K2B2ZrO6 in R-3m
functional: MACE-MPA-0 (machine-learned potential)
energy of formation: -2.8 eV/atom

TaW in Cmmm, (100) facet, 11.3 Å thick layer
functional: vdW-DF
remark: doubtful: it includes the strain energy of another functional's geometry
surface energy: 3.4 J/m2